Computed values

Q: What does r2SCAN meta-GGA give for an O atom (bonded to 2 Ga and 1 Zn; 3.57 Å from the defect) at an O vacancy holding two H (charge +2; as one H on metal and a hydroxyl; the missing O was bonded to 1 Ga and 3 Zn; nearest metals Zn at 1.8 Å, Zn at 1.9 Å, Zn at 2.7 Å, Ga at 3.1 Å and In at 3.4 Å) in amorphous InGaZnO4 (remark: not checked against measurements; a learned potential made the glass; without the cell's charged background, about 0.2 eV higher per unit of positive charge; with the core hole its sign may differ)?
A: The O 1s binding energy shift without final-state effects, relative to the O average in the defect-free film is 0.29 eV and the O 1s binding energy shift in the initial-state approximation, relative to the same atom without the defect is 0.19 eV.